DFT results

Formula	System	Theory	Remark	Arrhenius activation energy of the reaction from the adsorbed state at 250 °C [eV]	log10 of the rate constant from the adsorbed state in s⁻¹ at 250 °C	Common logarithm of the rate coefficient for the reverse process (per second) at 250 °C	Base-10 logarithm of the reactive sticking coefficient, 250 °C
amorphous SiO2 with 4.1 OH per 100 Å² of surface	reaction O-H* + Ru(EtCp)(dmpd) → O-Ru(EtCp)* + Hdmpd (Ru(EtCp)(dmpd) = (2,4-dimethylpentadienyl)(ethylcyclopentadienyl)ruthenium) at a full inhibitor layer of bis(dimethylamino)dimethylsilane (bound by SiMe2(NMe2)2 + H* → SiC4H12N* + C2H7N; 2.1 per nm²), less one molecule per cell,, 1.45 nm² supercell, gas pressure 10 Pa	transition-state theory on rev-vdW-DF2//r²SCAN+rVV10	not checked against measurements; from a constrained structure, not a true saddle; one patch of a glass that a learned potential made; the reference layer relaxed to a lower form; the slab has a lower form; with estimated vibrations	1.13	2.5	12.1	-10.9